* hexagonal PtCaO3 (space group P6_3/mmc): HLE17 calculated direct band gap 2.267 eV
* trigonal MoInNaF6 (space group P312), on the lattice of NaInTiF6: DFT-PBEsol ⟨dNN⟩ 2.072 Å, avg. NN distance at the Mo site (6 neighbors) 1.960 Å
* orthorhombic GeSeTe (space group Immm), at 4.5 GPa: HSE06+D3(BJ) volume per atom 25.8 A^3/atom
* monoclinic CuLi7 (space group C2/m): DFT-PBEsol DOS within ~0.2 eV of EF 0.431 states/eV per atom, relative energy vs. the Cmmm polymorph 0.99 meV per atom
* hexagonal Ru3Re (space group P6_3/mmc): DFT-r2SCAN volume per atom 13.7 A^3/atom
* tetragonal Ti2NbO6 (space group P4_2/mnm): DFT-r2SCAN density 4.802 g/cm^3, ⟨dNN⟩ 1.981 Å, unit-cell edge length a 4.682 Å, c 8.981 Å, avg. NN distance at the Ti site (6 neighbors) 1.986 Å
* orthorhombic ZnAg2GeSe3Te (space group Amm2): DFT-r2SCAN DOS within ~0.4 eV of EF 0.240 states/eV per atom, relative energy vs. Cm ordering 33.68 meV per atom
* tetragonal Ga4Ru3Mn (space group P4/mmm), on the lattice of MnFe3Ga4: AM05 DOS within ~0.2 eV of EF 0.693 states/eV per atom, spin polarization near the Fermi level -15.31 %, largest atomic spin magnetic moment 2.009 μ_B
* B1 CdO, +1.6% biaxial strain in the (001) plane: optB86b-vdW calculated energy gap 0.00 eV; vs measured: unstrained CdO (Fm-3m): optical gap 2.1 eV (mostly optical values, may exceed electronic gap)
* tetragonal ZnSe (space group P4_2/mnm): DFT (LDA) CBM effective mass 0.10 m0; vs measured: ZnSe (F-43m): electron mass 0.137 m_e (bare mass, polaron effect removed, cyclotron resonance)
* monoclinic In2TlKCl4 (space group P2/m): DFT-r2SCAN frequency of the lowest Γ-point optical mode (negative values denote imaginary frequencies) -41.26 cm⁻¹
* tetragonal Cu4Ni5Co (space group P4/mmm), -2.4% uniaxial strain along [100]: EAM (force field) volume per atom 11.2 A^3/atom
* orthorhombic Pt8VNb3 (space group Immm): DFT-PBEsol ΔEf -0.61 eV atom⁻¹
* tetragonal ordered Pb3CdTe0.5S0.5Se3 (space group I4mm): DFT-PBEsol ΔEf -0.45 eV atom⁻¹
* monoclinic BiMn2Na3O6 (space group C2/m): PBEsol+DMFT largest paramagnetic-state d-shell local moment at long times 3.909 μ_B, largest instantaneous d-shell moment m_inst 3.982 μ_B
* monoclinic C12H12S4 (space group P2_1/c), at 6 GPa: SCAN direction-averaged hole mass mh (harmonic mean) 0.580 m0
* orthorhombic ZrLi2Rb2S4 (space group C222), C222 order with 50% unlike pairs: mBEEF (remark: doubtful: it includes the strain energy of another functional's geometry) ΔE relative to the C222 ordered structure (100% unlike pairs) -0.736 meV per atom
* tetragonal Co6BaAs2 (space group P4/mmm): DFT-HSE06 calculated energy gap 0.00 eV
* stannite-type CoCu2GeSe4: DFT-PBEsol (remark: not the ground state) volume per atom 20.6 A^3/atom
* cubic Fe5CuSe8 (space group F-43m): PET-OMat-S (machine-learned potential) (remark: without LO-TO splitting) highest-frequency Γ mode without LO–TO splitting 259 cm⁻¹
* Ni2FeTaO6 (space group R3): PET-OMat-S (machine-learned potential) volume per atom 10.8 A^3/atom
* cubic TaFeBa2O6 (space group Fm-3m), spins 120° spiral: WC calculated energy gap 0.23 eV
* tetragonal SnRu6Cr (space group P4/mmm): PET-OMat-S (machine-learned potential) elastic constant C44 109.8 GPa, Poisson's ratio (Voigt–Reuss–Hill average) 0.327, longitudinal wave velocity of the polycrystalline aggregate 5.642 km s⁻¹, speed of sound (shear waves, polycrystal) 2.861 km s⁻¹, Debye temperature (elastic) 392.4 K
* V2PdAg (space group P4/mmm): DFT-HSE06 bulk modulus B0 186 GPa
* monoclinic ordered Zr0.5Ti1.5Pt2InSb (space group C2), on the lattice of ZrTi3Ni4In2Sb2: r²SCAN0 calculated energy gap 2.27 eV
* C6F4I2 (space group P21/c): DFT (LDA) calculated energy gap 2.66 eV
* tetragonal Li10SiP2Se12 (space group P4_2mc): DFT-PBEsol CBM effective mass 0.43 m0
* hexagonal NbYN2 (space group P-6m2): DFT-HSE06 calculated energy gap 0.00 eV
* Ta2Ru4CuNi (space group P4/mmm): SevenNet-0 (machine-learned potential) elastic constant C44 35.12 GPa, Poisson's ratio (Voigt–Reuss–Hill average) 0.422, longitudinal wave velocity of the polycrystalline aggregate 4.823 km s⁻¹, speed of sound (shear waves, polycrystal) 1.767 km s⁻¹, Debye temperature (elastic) 245.6 K
* triclinic FeCuBr2I2 (space group P1), -1% biaxial strain in the (010) plane: DFT-r2SCAN CBM effective mass 5.01 m0
* monoclinic SnH3BCl5NSi (space group P2_1/m): r²SCAN+rVV10 ΔEf -0.80 eV atom⁻¹
* Ba2TlNbO6 (space group R-3): MACE-MPA-0 (machine-learned potential) frequency of the lowest Γ-point optical mode (negative values denote imaginary frequencies) 14.99 cm⁻¹